C1 N2 Ru2 Ti1 (P-3m1) by hybrid DFT (HSE06) -> shear modulus (VRH average) 73.56 GPa, VRH Young's modulus 202.0 GPa, elastic stiffness constant C11 565.1 GPa, elastic stiffness constant C12 226.5 GPa, elastic stiffness constant C13 168.5 GPa, elastic stiffness constant C33 288.6 GPa
B2 Cu2 S1 Se2 Te1 (C2) by PET-MAD-S 1.6 (machine-learned potential) -> shear modulus (VRH average) 48.30 GPa, VRH Young's modulus 123.2 GPa, highest phonon frequency at q = 0 for the cell used in the calculation 585.5 cm^-1, Cu2B2SSe3–Cu2B2STe3 mixing energy (C2 endmembers as reference) 12.08 meV atom⁻¹, Poisson's ratio ν_H in the Hill approximation 0.275, polycrystalline P-wave velocity 5.267 km/s